Simulation summary

intermetallic OsRh₂Ir₂Pt (No. 99) by r²SCAN => bulk modulus 330 GPa
intermetallic WNi₁₀Cu₆Al (No. 25) by r²SCAN (remark: the magnetic order is undecided) => largest atomic moment 0.41 μB, magnetisation 0.09 T, size of the spin polarisation at Fermi level 34 %, lead of parallel spins over the best other order 2 meV per magnetic atom